Crystal  Case  Functional  Remark  Stable charge with the Fermi level at the VBM of Si0.75Ge0.25 [e]  Stable charge with the Fermi level at the CBM of Si0.75Ge0.25 [e]
SiO2 on Si0.75Ge0.25(001) strained to Si  Si dangling bond (backed by two Si and one Ge, a model of the Pb1 centre) with added O near the interface, 1.0 Å into the Si0.75Ge0.25 from interface 1  HISS  one site in one model; shallow levels aren't counted; a lower structure may be missing; the passivant also bonds to other atoms; its rebonding leaves an atom further out short of a bond; its depth differs with its charge  1  -1
N on Si's site near the interface of pseudomorphic Si0.75Ge0.25 on Si(001)  0.3 Å into the Si0.75Ge0.25 from interface 1, at a site bonded to 1 Ge + 3 Si  TASK  one site in one model; shallow levels aren't counted  0.00  -1